## hcp Ba in P63/mmc
PET-OMAD-S (machine-learned potential) results
energy relative to the bcc structure: -0.65 meV/atom

## cerium cadmium mercury oxide (Ce$_2$CdHgO$_6$) in No. 155, +3.6% biaxial strain parallel to (11$\bar{2}$0)
DFT-PBEsol results
volume: 15.5 Å³/atom

## ordered Zr$_{0.75}$Hf$_{0.25}$O$_2$ in No. 25, +1.5% strain along the [100] axis, no transverse cell relaxation
DFT-PBEsol results
remark: doubtful
hole mass (harmonic mean over directions): 1.583 m_e

## cubic AlLaO$_3$, uniaxial strain ε = -2% along [001]
PET-OMat-S (machine-learned potential) results
energy relative to the unstrained cell: 3.772 meV/atom
uniaxial stress, positive in tension: -5.521 GPa

## ordered Cd$_{0.5}$Zn$_{0.5}$S in No. 156, -4.5% biaxial strain parallel to (0001)
DFT-PBE results
lowest optical phonon at the zone centre (negative if imaginary): 27.84 cm⁻¹

## GaAuSSe, sheet
DFT-PBEsol results
remark: doubtful
work function: 4.75 eV

## ordered Sc$_{0.5}$In$_{0.5}$N in No. 123, +1% strain along the [110] axis, no transverse cell relaxation
DFT-r2SCAN results
mean distance to the nearest neighbour: 2.290 Å
shortest distance from Sc to its first shell of neighbours: 2.290 Å
longest distance from Sc to its first shell of neighbours: 2.313 Å

## lead niobium tin oxide (Pb$_2$NbSnO$_6$) in No. 123
DFT-PBEsol results
formation energy: -1.74 eV/atom